We ran r²SCAN+rVV10 on a free-standing TiO₂(101) thin film (rutile, P42/mnm, 6 cation layers) ((2×1) cell, 5 HF(ads)/50 Å² on each side) (remark: not checked against measurements) and found that its mean Bader charge of H2O bound to 1 cation (at the surface) is 0.06 e.

We ran r²SCAN+rVV10 on a free-standing ZrO₂ slab (parent phase: polar orthorhombic Pca21, orientation: (111), cation layers: 3) (polar axis along c, 4 H₂O adsorbed on each surface per 46 Å² cell) (remark: not checked against measurements) and found that its mean Bader charge of H2O bound to 1 cation (at the polarization's negative face) is 0.00 e.

When an unsupported (101) nanosheet comprising 5 cationic layers of t-HfO₂ (P42/nmc) (planes indexed using lattice constants 3.6, 3.6, 5.2 Å, after adsorption of 4 H₂O on each face of the 45 Å² cell) is calculated with r²SCAN+rVV10 (remark: not checked against measurements; it may have no barrier to the lower form; some molecules are loosely bound and turn easily; sensitive to the arrangement of H; only metastable), the mean Bader charge of H2O bound to 1 cation (at the face with the lower vacuum level) is 0.01 e.

When a free-standing (11-20) film of 6 cation layers cut from α (corundum, R-3c) Al2O3 (indexed on a 4.8 × 4.8 × 13.0 Å cell, with 4 H2O taken up on each face per 36 Å² cell) is calculated with r²SCAN+rVV10 (remark: not checked against measurements; some molecules are loosely bound and turn easily; sensitive to the arrangement of H), the mean Bader charge of H2O bound to 1 cation (at the face with the higher vacuum level) is -0.05 e.